We ran ωB97M-V//ωB97X-D3(BJ) on the product complex of the gas-phase reaction Ru(cyclo[CHCHCHCHN])(EtCp) + Si(O)(OSiH3)3 → Ru(cyclo[C(CHCH3)CHCHCHCH])(cyclo[CHCHCHCHN]) + Si(OH)(OSiH3)3 (doublet; second reactant: a molecular model of a non-bridging oxygen, which is an Si-O radical; surface modeled: silica) (remark: not checked against measurements) and found that its enthalpy minus the summed enthalpies of the isolated reactants, all at 298 K is -188.6 kJ mol⁻¹.